Computed values

r2SCAN+rVV10 predicts that Ni11Ge2Se4 (space group P4mm, tetragonal) has a V/N of 14 A^3/atom.
a fit to the RPA's screening (on r2SCAN's bands) predicts that KAgZrSeS2 (space group P21/m) has an inverse range of the dielectric screening of 1.25 Å⁻¹.
r2SCAN+rVV10 predicts that BeZrTe (space group P-3m1, trigonal) has a V/N of 21 A^3/atom.
r²SCAN predicts that Y4Ir3TaO14 (space group R-3m) has a maximum local magnetic moment of 0.26 μB, a magnetization of 0.00 T and an energy change from FM to the most stable non-FM ordering of -7 meV per magnetic atom.
r2SCAN+rVV10 predicts that Ba5Ti3O10(O2) (space group P4/nmm) has a ⟨γ⟩_Wulff of 0.77 J m-2, a largest {hkl} Wulff area fraction of 54 %, a Wulff shape flatness of 2.05, an elongation of the Wulff shape of 1 and a formation energy at a particle size of 5 nm of -3.117 eV atom⁻¹.
r²SCAN predicts that the (11-21) surface of Sr3SnO (space group P63/mmc) has a work function of 2.6 eV.
r²SCAN predicts that Ni2RuSi3 (space group Pmm2) (remark: the magnetic order is undecided) has a maximum local magnetic moment of 0.21 μB, a magnetization of 0.04 T, an absolute value of the spin polarization at EF of 41 % and an energy change from FM to the most stable non-FM ordering of 0.3 meV per magnetic atom.
HSEsol predicts that Mg7Be15In2Te24 (space group P1, triclinic) has a density of 4.79 g/cc.
r2SCANh predicts that KCu3WS4 (space group P21, monoclinic) has a V/N of 23 A^3/atom.
r²SCAN predicts that hafnium digermanide (space group Cmcm, orthorhombic) has an α²F-weighted log-average phonon energy from r2SCAN of 16.3 meV and a λ⟨ω²⟩ (r2SCAN) of 118 meV².
r²SCAN predicts that Ba9Hf7O21 (space group P4/mmm, tetragonal) has a density of 7.88 g/cc, a cohesive energy of 6.71 eV atom⁻¹ and an electronic DOS g(EF) of 0.032 per eV per atom.
r2SCAN with the RPA's correction gives a neutral C-site vacancy (VC) in TaNbC (space group P3m1, trigonal) a RPA-corrected E_f(V_C) of 3.44 eV.